Computed values

According to r2SCAN shifted to the HSE06 gap, Sr3P6O6N8 (P-3) has a refractive index at long wavelengths of 1.85, an electronic permittivity of 3.43, a refractive index at 589 nm of 1.88, a birefringence at long wavelengths of 0.007, a birefringence at 589 nm of 0.010 and a Abbe number of 56.
At the r2SCAN+U level, CoF8Ni3 (C222, #21) shows a nearest neighbours (Ni–F) of 2.00 Å and a nearest neighbours (Co–F) of 2.04 Å.
According to DFT-r2SCAN, BPSe4 (I-4) has a hole mass (in the ab plane) of 0.71 m_e and a hole mass (along c) of 0.34 m_e.
According to DFT-r2SCAN, CoGd3Ni (C2/m, #12) has a resistivity times mean free path along worst axis of 30.4 ×10⁻¹⁶ Ω m² and a spin polarisation of current of -3 %.